Calculated properties

The reaction F(g) → F(surface) on clean Cu(100) surface after uptake of 15.8 F atoms/nm² (surface unit cell of 1.01 nm²) was studied in rev-vdW-DF2//r2SCAN+rVV10 (remark: r2SCAN+rVV10 missed its lab check; a rebuilt layer, which a real surface needn't reach), where its mean reaction energy between zero coverage and this coverage equals -3.80 eV.
the reaction CHCHCCCHCHC* → CCHCHCC* + C2H2* on Ir(100) was studied in RPBE//rev-vdW-DF2, where its activation barrier relative to the adsorbed reactant equals 1.36 eV.
Within r2SCAN+rVV10, a C atom (in C2H6NSb; bonded to 3 H and N; one of 2 alike) of the adsorbed product of the step O-Sb(NMe2)2* + H → O-Sb(NMe2)* + HNMe2 (earlier: Sb(NMe2)3 binds at O-H and loses NMe2 as HNMe2) on α-cristobalite SiO₂(101) surface with 4.9 single silanol groups per nm² (surface concentration Γ = 0.61 nm⁻²) (remark: the product may have lower forms) is found to have a shortest C-H bond distance of 1.09 Å, a longest C–H bond of 1.10 Å, a d(C–N) of 1.45 Å and a height relative to the topmost heavy atom of the surface before adsorption of 1.2 Å.
Within LDA on r2SCAN+rVV10 geometries, a vacuum-separated Hf₀.₅Zr₀.₅O₂ (001) slab containing 6 cation planes and constructed from the tetragonal structure (space group P42/nmc) (indices based on a 3.6 × 3.6 × 5.2 Å unit cell, alternating Hf/Zr layers, 2 substitution(s) of 2 F for one O per 26 Å² on each side) (remark: not checked against measurements; it may have no barrier to the lower form; only metastable) is found to have a surface energy per unit area (mean of both faces, relative to the crystal and free HF and H2O at 0 K) of -1.03 J m⁻² and an energy with respect to the bulk monoclinic (P21/c) phase and isolated HF and H₂O molecules at 0 K of -189.0 meV per cation.
Si diffusion along the Σ7 (21-30)[0001] symmetric tilt grain boundary in hcp Ru was studied in GGA-PBEsol (remark: the same calculation in r2SCAN missed its lab check), where its Q along [0001] (formation + migration) equals 2.07 eV and its Q along [45̄10] (formation + migration) equals 4.22 eV.
Si on Al's site near the interface of amorphous Al2O3 on amorphous SiO2 (0.1 Å into the amorphous Al2O3 from interface 2, at a site bonded to 4 O) was studied in HSE (remark: one site in one model; one charge is only metastable; the glass itself may hold the carrier; this method missed its lab check), where its E_t − E_v (+1/0), a-Al₂O₃ equals 5.56 eV, its conduction band minimum of amorphous Al₂O₃ minus the (+1/0) charge transition level equals -0.12 eV, its E_t − E_v (+1/0), a-SiO₂ equals 6.04 eV and its conduction band minimum of amorphous SiO₂ minus the (+1/0) charge transition level equals 1.43 eV.
AlN(101̄0) with one NH₂ on each top Al and one H on each top N, with adsorbed WF₆ (1.08 intact molecules per nm²) was studied in r2SCAN+rVV10 (remark: at best metastable, as a reacted form is lower in r2SCAN+rVV10; a bond of the surface opens), where its substrate deformation energy E_def,sub equals 3.19 eV, its molecular deformation energy on adsorption equals 3.39 eV, its interaction energy of the deformed adsorbate and surface equals -7.94 eV and its nonlocal dispersion component of E_ads equals -0.40 eV.
Within HSE06 on r2SCAN geometries, an In atom (bonded to 5 O; to 6 O without the defect; 2.70 Å from the defect) at an O vacancy holding one H (charge -1; as H on metal; the missing O was bonded to 4 In; nearest metals In at 1.9 Å, In at 1.9 Å, In at 2.2 Å, In at 2.7 Å and In at 3.9 Å) in amorphous indium gallium zinc oxide with an atomic ratio of In:Ga:Zn = 4:1:1 (remark: such values missed their lab check, which had only other elements; a learned potential made the glass; it may ionize in a larger cell; metals trap two of the electrons, and in HSE06 such forms are almost never as stable as charge +1) is found to have a ¹¹⁵In NMR quadrupolar coupling parameter C_Q of -197 MHz.
The Znᵢ defect in hafnium diboride (#191) was studied in optB86b-vdW on r2SCAN geometries (remark: not checked against measurements; may not be converged with the cell's size; it pushes an atom of B off its site), where its Zn defect formation energy (reference: elemental bulk Zn) equals 8.33 eV.
An H atom (neighbours Zn at 1.73 Å (which has 5 O), Zn at 2.03 Å (4 O); nearest O at 2.48 and 2.75 Å; H at 1.59 Å) at two interstitial H from a split H2 (charge 0; as one H on metal and a hydroxyl; the metals nearest to either H are Zn at 1.7 Å, Zn at 2.0 Å, In at 2.5 Å, In at 2.6 Å and In at 2.6 Å) in amorphous In-Ga-Zn oxide (In:Ga:Zn = 5:1:3) was studied in r²SCAN (remark: such values missed their lab check, which had only other elements; a learned potential made the glass), where its C_Q(²H) equals 0.036 MHz and its quadrupole asymmetry parameter η equals 0.40.
Within HSE06 on r2SCAN geometries, an In atom (bonded to 5 O at 2.11 to 2.22 Å) in a-InGaO (In:Ga = 1:1) (melt-quench model no. 6, without defects) (remark: such values missed their lab check, which had only other elements; a learned potential made the glass; the sign means little, as η is near 1) is found to have a ¹¹⁵In NMR quadrupolar coupling parameter C_Q of -211 MHz.
Ag at the Ir/β-Si₃N₄ coincidence phase boundary, (111) plane of Ir against (0001) plane of β-Si₃N₄ (substitutional on Ir (1.0 Å from the interface plane, one solute per 1.60 nm²), 25:3 commensurate cells, misorientation 30°, Si₃N₄ strains 3.2% and 3.2%) was studied in r²SCAN (remark: not checked against measurements; an idealized interface, with no sites tried inside the Si3N4), where its segregation energy ΔE_seg from a bulk Ir substitutional site (negative if bound) equals -1.08 eV.
Pt at an Ni site in a-Ni₆₀Nb₄₀ (averaged over sites) was studied in RPBE on r2SCAN geometries (remark: not checked against measurements; a learned potential made the glass; only 2 sites gave a value), where its substitution energy with bulk Pt and bulk Ni as reference states equals -0.52 eV.
a 2-atom ruthenium nucleus on the clean InP(110) surface (most stable structure found, including reactions with the surface) was studied in GGA-PBEsol (remark: the same calculation in r2SCAN+rVV10 missed its lab check; may include a change of the surface itself; an atom lies within the surface; it reacts with the surface, and a lower structure may well be missing), where its energy released per atom when isolated adatoms aggregate into the cluster (positive if exothermic) equals 0.40 eV.
Within binary-encounter-Bethe (BEB) theory on G0W0 levels//ωB97X-D3(BJ), gaseous BrCl (name: bromine monochloride) (remark: not checked against measurements) is found to have a total ionization cross section at an incident electron energy of 100 eV of 7.13 Å², a total ionization cross section at an incident electron energy of 200 eV of 5.40 Å², a total ionization cross section at an incident electron energy of 500 eV of 3.04 Å² and a total ionization cross section at an incident electron energy of 1000 eV of 1.81 Å².
Within r²SCAN, the V_Zn-Hᵢ associate in zinc-blende ZnSe (#216) (global-minimum configuration found for each charge state) (remark: not checked against measurements) is found to have a lowest of the three principal elastic dipole components, charge -1, Fermi level pinned to the VBM (positive = lattice dilation) of -3.9 eV, an intermediate principal double-force moment of the defect (elastic dipole, positive = expansive), charge -1, Fermi level at the top of the valence band of -2.1 eV and a P_max(q = -1, E_F = E_VBM), largest eigenvalue of the elastic dipole tensor (positive = expansion) of -2.1 eV.
An N atom (in C8H24N4Ta; bonded to 2 C and Ta; N-C 1.44 Å, N-Ta 2.06 Å) of reacted Ta(NMe2)5 (split into C8H24N4Ta (on Rh) and C2H6N (on Rh)) on adsorbate-free Rh (111) facet (surface concentration Γ = 1.01 nm⁻²) was studied in r2SCAN ΔSCF on r2SCAN+rVV10 geometries (remark: not checked against measurements; other products may be lower), where its initial-state part of the N 1s shift (relative to N bonded to 2 C and Ta in gaseous Ta(NMe2)5, a mean over 5 such atoms, after adding the adsorbate-free surface's work function) equals 1.78 eV.
An O atom (bonded to 4 In at 2.06 to 2.36 Å) in a-InGaO (In:Ga = 2:1) (melt-quench model no. 4, without defects) was studied in r²SCAN (remark: such values missed their lab check; a learned potential made the glass), where its C_Q(¹⁷O) equals 1.42 MHz and its quadrupole asymmetry parameter η equals 0.36.
Within HSE, the Hf_Al-V_Al associate in α-aluminum oxide (charge -3, spin 1/2, about C1 symmetry, nucleus: O with 3 Al at 1.81 to 1.93 Å and 1 Hf at 2.15 Å, 2.15 Å from the atom with the most spin) is found to have an isotropic hyperfine interaction with the oxygen-17 nucleus of 2.91 MHz, a uniaxial hyperfine constant b of the oxygen-17 nucleus (A∥ = a + 2b) of -4.00 MHz, a ¹⁷O quadrupole coupling constant of 1.97 MHz, a η of 0.45, a spin density integrated over the atom's Voronoi cell of 0.056 electrons and a spin-up minus spin-down p occupation in the atom's PAW sphere of 0.006 electrons.
Within RPBE, Ag_Ni substitution at the Σ3 (111)[11̄0] STGB in CsCl-type NiAl (solute coverage of 1.76 nm⁻²) (remark: not checked against measurements) is found to have a segregation energy relative to the equivalent site in bulk NiAl (negative if bound), most stable site of -0.27 eV.
Within LAK on r2SCAN geometries, an In atom (neighbours O at 2.12, 2.13, 2.13, 2.17 and 2.18 Å; nearest metal Zn at 2.99 Å; 2.37 Å from the defect) at an O vacancy (charge +2; the missing O was bonded to 2 In and 1 Ga; nearest metals Ga at 2.1 Å, In at 2.4 Å, In at 2.4 Å, In at 3.5 Å and Ga at 3.7 Å) in amorphous In-Ga-Zn oxide (In:Ga:Zn = 3:2:1) (remark: such values missed their lab check, which had only other elements; a learned potential made the glass) is found to have a ¹¹⁵In NMR quadrupolar coupling parameter C_Q of 181 MHz and a quadrupole asymmetry parameter η of 0.66.
the reaction Al(CH3)F* → AlF* + CH3* on Pt(111) was studied in optB88-vdW//rev-vdW-DF2 (remark: the same calculation in rev-vdW-DF2 missed its lab check; a bond is so stretched that an adsorbate may be little more than its pieces; the top lies below the separated reactants or products), where its activation barrier relative to the adsorbed reactant equals -0.01 eV.
Within r2SCAN+rVV10, a surface As atom (bonded to 2 Ga and In, and to C of the adsorbate; 0.4 Å below the adsorbate-free surface's top heavy atom) beside intact adsorbed hexafluoroacetylacetone (enol) on bare In0.5Ga0.5As(110) (coverage 0.69 per nm²) (remark: the alloy is an ordered stand-in) is found to have a shortest As-Ga bond distance of 2.48 Å, a longest As–Ga bond of 2.52 Å, a d(As–In) of 2.66 Å and a surface–adsorbate As–C bond length of 2.12 Å.
The Cd_Ga-V_N associate in wurtzite gallium nitride (charge +1, spin 1/2, about Cs symmetry, nucleus: Cd with 3 N at 2.17 to 2.18 Å, part of the defect and with the most spin) was studied in DD-PBE0 on HSE06 geometries (remark: this charge is never the stable one), where its spin density integrated over the atom's Voronoi cell equals 0.169 electrons.
gaseous SbMe2(NiPr2) (name: (diisopropylamido)dimethylantimony) was studied in PBE0-D3(BJ)//ωB97X-D3(BJ) (remark: not checked against measurements), where its vertical IP equals 7.17 eV.
atomic O on a single PtS₂ sheet (1T polytype, isolated adatom) was studied in r2SCAN+rVV10, where its minimum adatom–S distance in the ground-state adsorption geometry equals 1.47 Å, its elevation above the unadsorbed surface's outermost atom at the energetically lowest site equals 1.36 Å, its QTAIM (Bader) charge at the minimum-energy site equals -1.21 e and its adatom local spin magnetic moment, magnitude, by Hirshfeld analysis at the energetically most favourable site equals 0.00 μ_B.
A (100) slab of trinickel silicide (#221) (L12 structure, relaxed 1×1 slab of 17.3 Å, fractured between planes 1.73 Å apart, mixed Ni-Si top layer on one side, Ni-only top layer opposite) was studied in r²SCAN (remark: r2SCAN probably overstates the clean faces' magnetism), where its WF (on the side cut with Ni and Si outermost) equals 4.43 eV and its WF (on the side cut with Ni outermost) equals 4.91 eV.
one O atom on free-standing monolayer h-BN with a Stone-Wales defect (the relaxed defect's two sides differ, and one is called the upper, at its deepest site) was studied in r2SCAN+rVV10 (remark: bonds of the sheet break open; new bonds form within the sheet; the atom heals the defect), where its height above the sheet's mid-plane equals 1.43 Å, its QTAIM charge of O equals -0.84 e, its on-site magnetic moment of O within the PAW radius equals 0.00 μ_B, its shortest distance between the guest O and the B atoms of the sheet equals 1.47 Å, its shortest distance between the guest O and the N atoms of the sheet equals 1.51 Å and its maximum atomic displacement in the sheet equals 1.25 Å.
Ti(OiPr)4 adsorbed on Ge(100)-(2×1), with one Cl on each dimer atom (0.39 intact molecules per nm²) was studied in r2SCAN+rVV10, where its shortest nonbonded distance from Ti of the adsorbed species to Cl of the substrate surface equals 3.74 Å and its largest adsorption-induced change in Ti-O bond length equals -0.016 Å.
A neutral N atom on Si's site in H-covered Si(001)-2×1, strained by +3.0% in its plane (surface cell area 2.51 nm²) was studied in r2SCAN+rVV10 (remark: includes a rearrangement of the surface; the dopant has lost some of that site's bonds), where its average bond length between N in the second atomic layer and its host neighbors equals 1.80 Å, its average N–host bond length, third atomic layer, between dimer rows equals 1.85 Å and its average N–host bond length for N in the sixth atomic layer equals 1.85 Å.
a wurtzite ZnO(0001) thin film sandwiched between NiAl(110) electrodes under short-circuit conditions (monodomain ferroelectric 8 cation layers thick, CsCl-type NiAl constrained to its in-plane lattice, abrupt interfaces) was studied in RPBE on r2SCAN+rVV10 geometries (remark: the same calculation in HSE06 missed its lab check; carriers spilled into the film in r2SCAN+rVV10, so barriers and fields reflect a pinned band edge, not the interface), where its φ_Bn at the interface where P points from the electrode into the film equals -1.04 eV, its E_C − E_F at the interface that the polarisation points towards equals -0.06 eV, its hole injection barrier at the electrode from which the polarization points away equals 1.95 eV and its Schottky barrier for holes Φ_Bp (P toward the contact) equals 0.97 eV.
Within DD-r2SCAN, the C_O-La_Hf associate in m-hafnia (global-minimum configuration found for each charge state) (remark: not checked against measurements) is found to have a relaxation volume in charge state 0 of 18.3 Å3.